MgZrIrTl in F-43m by r2SCAN => wavenumber of the lowest-lying optical phonon at the Brillouin zone centre (negative if imaginary) 116.0 cm⁻¹, average κL at 300 K 3.283 W/(m K), mean κ_lat of the monoisotopic crystal at T = 300 K 3.297 W/(m K)